Crystal	Space group	Method	V/N [Å³ per atom]
Al2NbVTe6	C2/m	r²SCAN+rVV10	29
Ba2GeO3	P213	r2SCAN	22
CaTiRhAgBi3	P3m1	r2SCAN	25
Zn4MoN4	P21/c	r2SCAN	13
FeGeF7	Imma	r²SCAN+U+rVV10	13
BiMnV2Te2	P-3m1	r²SCAN+rVV10	23
Al2MoSe4	P-1	r²SCAN+rVV10	23
beta-NaFeO2-type magnesium tin nitride	-	HSEsol	14
Y2VO5	P212121	r²SCAN+U	13
BaSrGa2Se5	P-1	r2SCAN	31
Fe2Rh	P-3m1	r2SCAN	13
MnGaN2	I-42d	r2SCAN	11